Calculated properties

compound  space group  case  theory  remark  result  observed
Ba3LaO4  C2/m, no. 12  -  DFT-PBEsol  -  B0 86 GPa  -
Fe2Co  Cmmm, no. 65  -  DFT-PBEsol  -  length of lattice vector a 3.964 angstrom; b-axis length 11.91 angstrom; cell parameter along the c axis 2.799 angstrom; volumetric mass density 8.577 g/cc; mean distance to the closest neighbouring atom 2.426 angstrom  -
Ti4Ta3VMn2  Amm2, no. 38  -  BLYP  doubtful: it includes the strain energy of another functional's geometry  formation energy from the elements 0.00 eV per atom  -
La2Ni2GeAs  P-6m2, no. 187  -  DFT-PBEsol  -  formation energy from the elements -0.91 eV per atom  -
BaAu3Si  R3m, no. 160  -  r2SCAN+SOC  -  D(E) averaged from about 0.2 eV below to about 0.2 eV above EF 0.309 states/eV per atom  -
Hf4RhAu  P4/mmm, no. 123  -  DFT-r2SCAN  -  calculated energy band gap 0.00 eV  -
Bi2Sb4O8S  P-1, no. 2  -  optPBE-vdW  -  electron band mass 0.53 m_e  -
NaAg2ScCl6  R-3, no. 148  -  DFT (LDA)  -  formation energy from the elements -1.57 eV per atom  -
TaZn2Al  P4/mmm, no. 123  -  DFT-PBEsol  -  average volume per atom 14.7 A^3/atom  -
SnSi2  C2/m, no. 12  -  evGW0@r2SCAN  -  calculated Eg (direct) 1.092 eV  -
aluminum orthoarsenate  Cmmm, no. 65  -  SevenNet-0 (machine-learned potential)  -  B0 199 GPa  AlAsO4 (trigonal, P3121): bulk modulus 36 GPa
ordered Hf0.25Ti0.75O2  Pm, no. 6  -  DFT-PBEsol  -  length of lattice vector a 6.031 angstrom; b-axis length 3.788 angstrom; cell parameter along the c axis 9.144 angstrom; volumetric mass density 3.578 g/cc; mean distance to the closest neighbouring atom 1.853 angstrom; interaxial angle β in the conventional cell 90.78 °  -
Sr3Ga2SnSi  Imm2, no. 44  +2.25% shear deformation between [001] and [100]  DFT-r2SCAN  without LO-TO splitting  ω_max(Γ) 270 cm-1  -
In3AlP4  P-4m2  -  DFT-PBEsol  without LO-TO splitting  ω_max(Γ) 406 cm-1  -
B3 magnesium telluride  -  +2.25% shear deformation between [001] and [110]  DFT-r2SCAN  -  low-frequency dielectric constant 7.3  unstrained MgTe (β, wurtzite, P63mc): static permittivity 6.1
CaMgSi  P4/nmm  -  AM05  -  D(E) averaged from about 0.2 eV below to about 0.2 eV above EF 0.121 states/eV per atom  -
Cs2SnCl4I2  I4/mmm, no. 139  -  DFT-PBEsol  -  average volume per atom 34.9 A^3/atom  -
ordered Ga2CS0.5Se0.5  I-4, no. 82  cell parameters taken from Al4C2SSe  DFT-HSE06  -  calculated Eg (direct) 2.183 eV  -
SrGeAs2O8  C2/m, no. 12  -  DFT-PBEsol  -  electron band mass 0.44 m_e  -
Y2AlSi2  Immm  +1% biaxial strain in the (001) plane  MS2  -  D(E) averaged from about 0.2 eV below to about 0.2 eV above EF 0.464 states/eV per atom  -
TeSe2  C2, no. 5  at 2 GPa  rev-vdW-DF2  -  average volume per atom 25.9 A^3/atom  -
WPd3  P63/mmc, no. 194  cell parameters taken from WRh3  PET-OMat-S (machine-learned potential)  -  lowest ω_opt(Γ) (< 0 if imaginary) 76.66 cm-1  -
InAlO3  R3m, no. 160  -  DFT-PBEsol  -  C33 324.1 GPa; C44 105.2 GPa; polycrystalline Poisson's ratio ν (Hill average) 0.304; vL (polycrystal) 7.390 km/s; vt (polycrystal) 3.920 km/s; θD^el 587.7 K  -
TaSi  I41md, no. 109  -  DFT-HSE06  -  D(E) averaged from about 0.2 eV below to about 0.2 eV above EF 0.654 states/eV per atom; ⟨vF⟩ 2.869 10⁵ m/s  -
Sr4MnPdO6  C2/m  -  DFT-PBEsol  -  B0 107 GPa  -
MgCo2Al3  P4/mmm  -  DFT (LDA)  -  D(E) averaged from about 0.2 eV below to about 0.2 eV above EF 0.495 states/eV per atom  -
Mg2Hg5Te7  R3m, no. 160  -  DFT-r2SCAN  -  lowest ω_opt(Γ) (< 0 if imaginary) 13.36 cm-1; lattice thermal conductivity (κxx + κyy + κzz)/3 at 300 K 1.067 W/(m K); in-plane (⊥ c) lattice thermal conductivity at 300 K 1.208 W/(m K); κph ∥ c at 300 K 0.783 W/(m K); average κL at 300 K (isotopically pure) 1.076 W/(m K)  -
PdGaAl  F-43m, no. 216  -  HISS  -  average volume per atom 17.1 A^3/atom  -
Cu2ZrTe3  C2/m, no. 12  at 6 GPa  DFT-r2SCAN  without LO-TO splitting  ω_max(Γ) 255 cm-1  -
lead monotelluride  P63/mmc, no. 194  +1.6% [11-20] uniaxial strain  DFT-r2SCAN  -  energy relative to the unstrained structure 1.056 meV/atom; uniaxial stress (tension positive) 0.599 GPa  -
LiTlZrF6  P312, no. 149  -  DFT-PBEsol  without LO-TO splitting  ω_max(Γ) 566 cm-1  -
Ni3AgN  Pm-3m, no. 221  -  r2SCAN+SOC  -  calculated energy band gap 0.00 eV  -